Zr3Fe2Ir in P4/mmm was studied in PET-OMat-S (machine-learned potential), where its stiffness matrix element C44 equals 47.78 GPa, its Poisson's ratio (Hill) equals 0.348, its polycrystalline longitudinal elastic wave velocity v_l equals 4.845 km/s, its transverse elastic wave velocity in the polycrystal equals 2.338 km/s and its Debye temperature (elastic) equals 306.0 K.

Mg2SeI2 in P-3m1, no. 164 was studied in r2SCAN+D3(BJ), where its stiffness matrix element C44 equals 7.34 GPa and its Poisson's ratio (Hill) equals 0.251.

Within SevenNet-0+D3(BJ) (machine-learned potential), VTa3N4 in P-6m2, no. 187 is found to have a stiffness matrix element C44 of 82.65 GPa, a Poisson's ratio (Hill) of 0.329, a polycrystalline longitudinal elastic wave velocity v_l of 6.162 km/s, a transverse elastic wave velocity in the polycrystal of 3.108 km/s and a Debye temperature (elastic) of 476.1 K.

Within PET-OMat-S (machine-learned potential), Au4VSc in P4/mmm, no. 123 is found to have a stiffness matrix element C44 of 63.72 GPa and a Poisson's ratio (Hill) of 0.328.

Cu3La2Ca in P4/mmm, no. 123 was studied in PET-OMat-S (machine-learned potential), where its stiffness matrix element C44 equals 20.61 GPa, its Poisson's ratio (Hill) equals 0.315, its polycrystalline longitudinal elastic wave velocity v_l equals 3.429 km/s, its transverse elastic wave velocity in the polycrystal equals 1.782 km/s and its Debye temperature (elastic) equals 206.4 K.

Within PET-OMat-S (machine-learned potential), Ni2LaGeSb in P4/nmm, no. 129 is found to have a stiffness matrix element C44 of 21.52 GPa, a Poisson's ratio (Hill) of 0.354, a polycrystalline longitudinal elastic wave velocity v_l of 4.298 km/s, a transverse elastic wave velocity in the polycrystal of 2.044 km/s and a Debye temperature (elastic) of 257.6 K.

Cu2CoZr in I4/mmm, no. 139 was studied in PET-OMat-S (machine-learned potential), where its stiffness matrix element C44 equals 75.93 GPa, its Poisson's ratio (Hill) equals 0.351, its polycrystalline longitudinal elastic wave velocity v_l equals 5.029 km/s, its transverse elastic wave velocity in the polycrystal equals 2.412 km/s and its Debye temperature (elastic) equals 337.0 K.

Within PBEsol, CoAgAl2 in Fm-3m is found to have a stiffness matrix element C44 of 81.57 GPa, a Poisson's ratio (Hill) of 0.357, a polycrystalline longitudinal elastic wave velocity v_l of 5.574 km/s, a transverse elastic wave velocity in the polycrystal of 2.630 km/s and a Debye temperature (elastic) of 370.0 K.

ordered Hg0.2Zn0.8Te in I-4m2, no. 119 was studied in PET-MAD-S 1.6+D3(BJ) (machine-learned potential), where its stiffness matrix element C44 equals 29.09 GPa, its Poisson's ratio (Hill) equals 0.307, its polycrystalline longitudinal elastic wave velocity v_l equals 3.497 km/s, its transverse elastic wave velocity in the polycrystal equals 1.844 km/s and its Debye temperature (elastic) equals 199.2 K.

Within CHGNet 0.3.0 (machine-learned potential), MnSc2MgO6 in R-3, no. 148 is found to have a stiffness matrix element C44 of 49.28 GPa, a Poisson's ratio (Hill) of 0.287, a polycrystalline longitudinal elastic wave velocity v_l of 6.988 km/s, a transverse elastic wave velocity in the polycrystal of 3.820 km/s and a Debye temperature (elastic) of 569.7 K.

Within PET-OMat-S (machine-learned potential), CuCo9Ru4 in P3m1, no. 156 is found to have a stiffness matrix element C44 of 91.18 GPa and a Poisson's ratio (Hill) of 0.272.

Within EAM (force field), CuNiTi4 in P4/mmm, no. 123 (remark: doubtful: it relaxed to a cell whose proportions differ from the given one's by over 8%) is found to have a stiffness matrix element C44 of 79.01 GPa, a Poisson's ratio (Hill) of 0.353, a polycrystalline longitudinal elastic wave velocity v_l of 5.414 km/s, a transverse elastic wave velocity in the polycrystal of 2.578 km/s and a Debye temperature (elastic) of 346.0 K.

MoTaN in R3m, no. 160 was studied in MACE-MPA-0 (machine-learned potential), where its stiffness matrix element C44 equals 28.45 GPa, its Poisson's ratio (Hill) equals 0.405, its polycrystalline longitudinal elastic wave velocity v_l equals 5.017 km/s, its transverse elastic wave velocity in the polycrystal equals 2.008 km/s and its Debye temperature (elastic) equals 290.0 K.

Within MEAM (force field), CoFe7 in I4/mmm, no. 139 is found to have a stiffness matrix element C44 of 129.5 GPa, a Poisson's ratio (Hill) of 0.307, a polycrystalline longitudinal elastic wave velocity v_l of 6.069 km/s, a transverse elastic wave velocity in the polycrystal of 3.204 km/s and a Debye temperature (elastic) of 470.1 K.

Within PET-OMAD-S (machine-learned potential), InPdTi in P63/mmc, no. 194 is found to have a stiffness matrix element C44 of 26.86 GPa, a Poisson's ratio (Hill) of 0.357, a polycrystalline longitudinal elastic wave velocity v_l of 4.676 km/s, a transverse elastic wave velocity in the polycrystal of 2.207 km/s and a Debye temperature (elastic) of 288.5 K.

Within MACE-MPA-0 (machine-learned potential), Al2Ga3P4Sb in R3m, no. 160 is found to have a stiffness matrix element C44 of 33.49 GPa, a Poisson's ratio (Hill) of 0.297, an empirically estimated Vickers hardness of 5.421 GPa, a polycrystalline longitudinal elastic wave velocity v_l of 5.723 km/s, a transverse elastic wave velocity in the polycrystal of 3.078 km/s and a Debye temperature (elastic) of 363.5 K.

Within PET-OMat-S (machine-learned potential), YAgSe2 in P-421m is found to have a stiffness matrix element C44 of 26.05 GPa and a Poisson's ratio (Hill) of 0.286.

Within PET-OMat-S (machine-learned potential), PtY5Se4 in I4/mmm, no. 139 is found to have a stiffness matrix element C44 of 14.98 GPa, a Poisson's ratio (Hill) of 0.337, a polycrystalline longitudinal elastic wave velocity v_l of 4.159 km/s, a transverse elastic wave velocity in the polycrystal of 2.061 km/s and a Debye temperature (elastic) of 237.9 K.

ilmenite-type NbLiO3 in R-3, no. 148 was studied in PBEsol, where its stiffness matrix element C44 equals 21.67 GPa, its Poisson's ratio (Hill) equals 0.304, its polycrystalline longitudinal elastic wave velocity v_l equals 5.643 km/s, its transverse elastic wave velocity in the polycrystal equals 2.993 km/s and its Debye temperature (elastic) equals 447.5 K. As measured, NbLiO3 (R3c) has a Poisson's ratio of 0.25, a longitudinal speed of sound of 7340 m/s (single crystal, along transducer thickness) and a Debye temperature of 503 K. As measured, NbLiO3 (trigonal, R3c) has a transverse speed of sound of 3.777 km/s (single crystal, 293 K, Hill average of single-crystal constants, adiabatic, resonance).

Within EAM (force field), Cu5Ag4 in I4/mmm is found to have a stiffness matrix element C44 of 50.62 GPa, a maximum phonon frequency at Γ (simulation cell) of 195.6 cm⁻¹, a Poisson's ratio (Hill) of 0.376, a polycrystalline longitudinal elastic wave velocity v_l of 4.069 km/s, a transverse elastic wave velocity in the polycrystal of 1.817 km/s and a Debye temperature (elastic) of 249.4 K.

Within MACE-MPA-0 (machine-learned potential), ZnAgPd2 in P4/mmm, no. 123 is found to have a stiffness matrix element C44 of 68.49 GPa and a Poisson's ratio (Hill) of 0.338.

Within SevenNet-0 (machine-learned potential), La2Si2O7 in P43212, no. 96 is found to have a stiffness matrix element C44 of 16.31 GPa, a maximum phonon frequency at Γ (simulation cell) of 945.5 cm⁻¹, a Poisson's ratio (Hill) of 0.358, a polycrystalline longitudinal elastic wave velocity v_l of 5.657 km/s, a transverse elastic wave velocity in the polycrystal of 2.657 km/s and a Debye temperature (elastic) of 367.8 K.

Within PET-OMat-S (machine-learned potential), Pb2MnZr6 in P-62m, no. 189 is found to have a stiffness matrix element C44 of 62.24 GPa, a maximum phonon frequency at Γ (simulation cell) of 211.8 cm⁻¹ and a Poisson's ratio (Hill) of 0.287.

Within PET-OMAD-S (machine-learned potential), SnHf6C in R-3, no. 148 is found to have a stiffness matrix element C44 of 62.49 GPa, a Poisson's ratio (Hill) of 0.270, a polycrystalline longitudinal elastic wave velocity v_l of 3.970 km/s, a transverse elastic wave velocity in the polycrystal of 2.230 km/s and a Debye temperature (elastic) of 273.9 K.